Calculations on tetragonal FeRhNi₂ (space group P4/mmm, tetragonal) with PBEsol yield a bulk elastic modulus of 231 GPa. With HSE06, we obtain for AgCd2AlTe4 (space group I-42m) a bulk elastic modulus of 42 GPa. With r²SCAN, we obtain for PdSn2 (space group Fm-3m) a bulk elastic modulus of 87 GPa. Calculations on CdAlInO4 (space group Imma) with PBEsol yield a bulk elastic modulus of 156 GPa. Calculations on orthorhombic CoNiSnSb (space group Pmma, orthorhombic) with SevenNet-0 (machine-learned potential) yield a bulk elastic modulus of 123 GPa. With PET-OMAD-S (machine-learned potential), we obtain for half-Heusler NaCdAs a bulk elastic modulus of 42 GPa. Calculations on monoclinic CaAuGa (space group C2/m, monoclinic) with PET-MAD-S 1.6 (machine-learned potential) yield a bulk elastic modulus of 66 GPa. With PBEsol, we obtain for tetragonal Rb₂PdBr₄Cl₂ (space group I4/mmm, tetragonal) a bulk elastic modulus of 14 GPa.